Computed values

Calculations on the reaction H(g) + SiH2Cl* → SiH2* + HCl(g) (abstraction by a radical) at a surface Si atom on 3C-SiC(001)-2×1 with the rest of the surface covered by H (co-adsorbed H on an adjacent Si, slab supercell with 1.52 nm² surface area per side) with transition-state theory on rev-vdW-DF2//r2SCAN+rVV10 (remark: r2SCAN+rVV10 missed its lab check on barriers) yield a log10 of the rate of crossing the barrier in s⁻¹ (from the gas at 1 Torr, per free site, 1100 °C) of 4.9, a log10 of the rate of crossing the barrier in s⁻¹ (from the gas at 1 Torr, per free site, 1350 °C) of 5.1 and a log10 of the rate of crossing the barrier in s⁻¹ (from the gas at 1 Torr, per free site, 1600 °C) of 5.2.
Calculations on MgZnO₂ (Pmc2₁) with Ga replacing 3.12% of the Mg atoms, a dopant density of 6.6×10²⁰ cm⁻³ (chemically ordered alloy, periodic neutral impurities, r2SCAN lattice of the undoped host, spin-orbit coupling neglected) with DFT (r2SCAN) (remark: the same calculation in HSE06 missed its lab check) yield a Fermi level above the valence band edge of 3.317 eV, a rise of the absorption edge of 0.667 eV, an optical effective mass of the electrons of 0.441 m_e and a unscreened plasma energy of 1.44 eV.
Calculations on thermally activated ALD of Rh on rhodium (100) with a Rh(hexafluoroacetylacetonato)(CO)₂ half-cycle followed by the HCOOH half-cycle (doses: 10 Pa for 2 s then 100 Pa for 10 s, with 5 s purges, hfac: hexafluoroacetylacetonate) with a mean-field microkinetic model on optB88-vdW//rev-vdW-DF2 (worse than guessing on published processes) (remark: this model missed its lab check; the model has no sink for the precursor's carbon, so any that stays limits growth; no growth of Rh, with solid C favoured; that may be false, as this functional puts deposition too far uphill) yield a net Rh growth per cycle (100 °C) of 0.00 atoms/nm² and a net Rh growth per cycle (200 °C) of 0.00 atoms/nm².
With r2SCAN on HSE06 geometries, we obtain for Os on Ga's site in wurtzite GaN (P63mc) (charge +3, spin 1, about C3v symmetry, nucleus: N with 1 Os at 1.88 Å and 3 Ga at 2.08 Å, 1.88 Å from the atom with the most spin) a quadrupole coupling eQVzz/h of ¹⁴N of 1.23 MHz and a net spin on the atom (in its Voronoi cell) of 0.172 electrons.
With DFT (r2SCAN), we obtain for an O atom (bonded to 4 In; 3.66 Å from the defect) at interstitial H (charge -1; as H on metal; nearest metals Zn at 1.8 Å, In at 2.0 Å, In at 3.3 Å, In at 3.3 Å and In at 3.4 Å) in amorphous In-Zn-O with In:Zn = 5:1 (remark: not checked against measurements; a learned potential made the glass; usually not the lowest form at this charge; without the cell's charged background, about 0.2 eV higher per unit of positive charge; with the core hole its sign may differ) an initial-state O 1s binding-energy shift (relative to its element's mean in the defect-free film) of 0.27 eV and an initial-state O 1s binding-energy shift (relative to the same atom without the defect) of -0.05 eV.
With r2SCAN on HSE06 geometries, we obtain for a Hf–C defect pair (Hf_Si–C_Si) in beta-Si₃N₄ (charge -3, spin 1/2, about C1 symmetry, nucleus: N with 1 C at 1.42 Å and 2 Si at 1.70 to 1.72 Å, 1.42 Å from the atom with the most spin) a quadrupole coupling eQVzz/h of ¹⁴N of -2.77 MHz and a net spin on the atom (in its Voronoi cell) of 0.046 electrons.
Calculations on an O atom (bonded to 3 Ga; 3.15 Å from the defect) at interstitial H (charge +1; as a hydroxyl; nearest metals Ga at 2.5 Å, Ga at 2.5 Å, Ga at 2.7 Å, Ga at 2.9 Å and Ga at 3.1 Å) in glassy Ga₂O₃ with DFT (r2SCAN) (remark: not checked against measurements; a learned potential made the glass; without the cell's charged background, about 0.2 eV higher per unit of positive charge; with the core hole its sign may differ) yield an initial-state O 1s binding-energy shift (relative to its element's mean in the defect-free film) of -0.25 eV and an initial-state O 1s binding-energy shift (relative to the same atom without the defect) of 0.06 eV.
Calculations on an In atom (with a share of the trapped electrons; neighbours O at 2.12, 2.13, 2.14 and 2.29 Å; nearest metal Ga at 2.64 Å; 1.69 Å from the defect) at an O vacancy (charge 0; the missing O was bonded to 2 In, 1 Ga and 1 Zn; nearest metals In at 1.7 Å, Ga at 1.8 Å, In at 2.7 Å, Zn at 2.7 Å and Ga at 3.6 Å) in amorphous multicomponent oxide with In, Ga and Zn cations in a mole ratio of 3:1:2 with LAK on r2SCAN geometries (remark: such values missed their lab check, which had only other elements; a learned potential made the glass) yield a quadrupole coupling C_Q of ¹¹⁵In of -176 MHz and a field-gradient asymmetry η of 0.79.
With hybrid DFT (HSE06), we obtain for In on Al's site near the interface of amorphous Al2O3 on amorphous InGa3Zn2O8 (2.3 Å into the amorphous Al2O3 from interface 2, at a site bonded to 4 O) (remark: one site in one model; a metastable level; this method missed its lab check) a transition level above valence band of amorphous InGa3Zn2O8 (+1/0) of 1.11 eV, a transition level below conduction band of amorphous InGa3Zn2O8 (+1/0) of 1.75 eV, a transition level above valence band of amorphous Al2O3 (+1/0) of 0.78 eV and a transition level below conduction band of amorphous Al2O3 (+1/0) of 4.66 eV.
Calculations on Ni(CO)4 adsorbed on Si-terminated NiSi2(111) precovered with 15.6 Si per nm² (1.15 nm² cell) with RPBE//rev-vdW-DF2 (remark: the same calculation in rev-vdW-DF2 missed its lab check on clean surfaces) yield an adsorption energy (negative if bound) of 0.18 eV and a change in adsorption energy from the clean surface (positive if weaker) of -0.02 eV.
With DFT (r2SCAN), we obtain for a Se-for-P substitution (Se_P) in cubic InP (F-43m) (q = +1) (remark: such values missed their lab check, which had only other elements; one k-point can split like atoms by about 0.3 eV) an initial-state In 3d binding-energy shift from the perfect crystal (mean over 4 atoms 2.7 Å from the defect's centre) of 0.58 eV and an initial-state P 2p binding-energy shift from the perfect crystal (mean over 11 atoms 4.2 Å from the defect's centre) of 0.28 eV.
Calculations on an In atom (bonded to 5 O; to 6 O without the defect; 2.65 Å from the defect) at an O vacancy holding one H (charge +1; as H on metal; the missing O was bonded to 3 In and 2 Zn; nearest metals Zn at 1.9 Å, In at 2.1 Å, In at 2.5 Å, In at 2.7 Å and Zn at 2.7 Å) in amorphous In-Zn-O with In:Zn = 1:2 with LAK on r2SCAN geometries (remark: such values missed their lab check, which had only other elements; a learned potential made the glass) yield a quadrupole coupling C_Q of ¹¹⁵In of 289 MHz.
Calculations on the etch step (*Ge)GeF3 + H2O(g) → *GeH + GeF3(OH)(g) (H2O breaking the last Ge-Ge back bond; once the site has reacted with 2 F2) on Ge(111) surface with each topmost Ge atom bonded to one F atom (1.25 nm² supercell) with r2SCAN+rVV10 (remark: an adsorbed atom starts beneath the surface) yield a zero-point correction to the adsorption energy before reaction of 0.13 eV.
With TASK, we obtain for V_Se+F near the a-Al₂O₃/1L-WSe₂ interface (1.6 Å inside the WSe₂ monolayer, measured from interface 1) (remark: one site in one model; one charge is only metastable; the same calculation in HSE06 missed its lab check) a transition level above valence band of monolayer WSe2 (-2/-3) of 1.99 eV.
Calculations on the reaction O-GaMe2* + H2O → O-GaMe(OH)* + CH4 (co-reactant's ligand exchange; following O-H* + GaMe3 → O-GaMe2* + CH4; the grafted Ga is bonded to one O and one OH of the surface) on α-Al₂O₃(0001) bearing 15.3 bridging OH per nm² (hydroxylated) (1.37 nm² surface cell) with r2SCAN+rVV10 yield a zero-point correction to the activation barrier (from the adsorbed state) of -0.11 eV, a zero-point correction to the transition-state energy (relative to the separated reactants) of 0.00 eV and a zero-point correction to the reaction energy (from the separated reactants to the separated products) of 0.06 eV.
Calculations on an O atom (bonded to 2 Ga and 1 Zn; 2.75 Å from the defect) at an O vacancy holding one H (charge -1; as H on metal; the missing O was bonded to 1 Ga and 3 Zn; nearest metals Zn at 1.5 Å, Ga at 1.7 Å, Zn at 2.0 Å, Zn at 2.3 Å and Ga at 3.4 Å) in amorphous In-Ga-Zn oxide (In:Ga:Zn = 1:3:6) with DFT (r2SCAN) (remark: not checked against measurements; a learned potential made the glass; metals trap two of the electrons, and in HSE06 such forms are almost never as stable as charge +1; without the cell's charged background, about 0.2 eV higher per unit of positive charge; with the core hole its sign may differ) yield an initial-state O 1s binding-energy shift (relative to its element's mean in the defect-free film) of 0.17 eV and an initial-state O 1s binding-energy shift (relative to the same atom without the defect) of -0.12 eV.
With r2SCAN+rVV10, we obtain for the reaction O-Zr(NEtMe)3* + NH2 → O-Zr(NEtMe)2(NMeCHMe)* + NH3 (hydrogen abstraction by a radical; following O-H* + Zr(NEtMe)4 → O-Zr(NEtMe)3* + HNEtMe; the grafted Zr is bonded to one O and one OH of the surface) on α-cristobalite SiO₂(101) at a hydroxyl coverage of 4.9 nm⁻² (one OH per silanol Si) (1.63 nm² surface cell) (remark: the saddle may be that of another motion) a change in the cell's outward dipole (at the transition state, from the surface before the step) of 0.04 e Å.
Calculations on the Ni-doped Σ3 (112)[1-10] symmetric tilt grain boundary of fcc Al (1.28 solutes per nm² of boundary) with DFT (r2SCAN) (remark: this method missed its lab check) yield a segregation energy from its most stable site in bulk Al (negative if bound) (most stable site) of -0.65 eV.
With HSE06 (relaxed in HSE06), we obtain for H_i defect in amorphous In-Si oxide, cation ratio In:Si = 5:1 (averaged over sites, EF = CBM, ½H₂ reference) (remark: a learned potential made the glass; not checked against measurements) a formation energy (charge +1) of -0.96 eV and a formation energy (charge -1, counting only the hydride at -1) of 1.15 eV.
With binary-encounter-Bethe (BEB) theory on G0W0 levels//ωB97X-D3(BJ), we obtain for gaseous Mo(C2H4) (name: (ethylene)molybdenum) (remark: not checked against measurements) a peak total electron-impact ionization cross section of 14.4 Å² and an electron energy at the peak of the ionization cross section of 62 eV.
With PBE0-D3(BJ), we obtain for the gas-phase reaction [Lu(OMe)3]2 → 2 Lu(OMe)3 (remark: not checked against measurements) a reaction entropy at 298 K and 1 bar of 189 J/(mol K).
Calculations on a Pt–Bi defect pair (Pt_Si–Bi_Si) in Si-I (charge 0, spin 1/2, about Cs symmetry, nucleus: Si with 3 Si at 2.32 to 2.35 Å and 1 Pt at 2.33 Å, 2.33 Å from the atom with the most spin) with PBEsol on HSE06 geometries (remark: the ground state is unsure) yield a net spin on the atom (in its Voronoi cell) of 0.048 electrons.
With DLPNO-CCSD(T)/CBS//B3LYP-D4 plus ωB97M-V/SMD solvation with no outer waters, we obtain for the equilibrium [TeO(C₂H₄NO₂)(OH)₄]⁻ + C₂H₅NO₂ ⇌ [TeO₂(C₂H₄NO₂)₂(OH)]⁻ + 2 H₂O in aqueous solution (ligand, in any protonation state: glycinate) (remark: not checked against measurements, and ωB97M-V/SMD's mean absolute error on binding constants is 9.3 log units) a log10 of the equilibrium constant at 25 °C of -5.6.
Calculations on diffusion of the interstitial F along the coincidence interface of tetragonal MoSi2(110) with Ta-terminated WC-type TaN(0001) (near-coincidence 4:9 cell, rotated through 0.1°, TaN layer under 2.8% and 2.5% in-plane strain) with DFT (PBEsol) (remark: the same calculation in r2SCAN missed its lab check; an idealized interface) yield a segregation energy from the same defect in bulk MoSi2 (negative if bound) of -3.83 eV.